First-principles data

sodium lead bromide (Na2Pb3Br8) (space group C2/m) | a search for hops corrected in HSE06 (with a learned potential, which alone relaxed some or all structures) (remark: here with no correction for the supercell's size) | migration barrier for Br by vacancies along the easiest path, by HSE06 0.37 eV